First-principles data

When RhAl growth by thermal ALD ([RhCl(PF₃)₂]2 → Al(CH₃)₃ → H₂) on RhAl(110) with mixed Al/Rh termination (doses: 10 Pa for 2 s then 100 Pa for 10 s then 100 Pa for 10 s, with 5 s purges) is calculated with a mean-field microkinetic model on r2SCAN+rVV10//rev-vdW-DF2 (worse than guessing on published processes) (remark: this model missed its lab check; growth from the precursor alone may be false; unlimited, CVD-like growth from an endless supply of gas, with solid Rh2P favoured), the net number of Al atoms deposited per unit area per cycle at 400 °C is 59 atoms/nm² and the net number of Rh atoms deposited per unit area per cycle at 400 °C is 53 atoms/nm².
We ran a mean-field microkinetic model on r2SCAN+rVV10//rev-vdW-DF2 (worse than guessing on published processes) on thermal ALD of Al3Sc on Al/Sc-terminated Al3Sc(111) from Sc(Me-amd)Cp2, then Al(CH3)3 (doses: 10 Pa for 2 s then 100 Pa for 10 s, with 5 s purges, Me-amd: N,N'-dimethylacetamidinate) (remark: this model missed its lab check; the model has no sink for the precursor's carbon, so any that stays limits growth; no growth of Al3Sc, with solid C favoured; that may be false, as this functional puts deposition too far uphill) and found that its net number of Al atoms deposited per unit area per cycle at 200 °C is 0.00 atoms/nm² and its net number of Sc atoms deposited per unit area per cycle at 200 °C is 0.00 atoms/nm².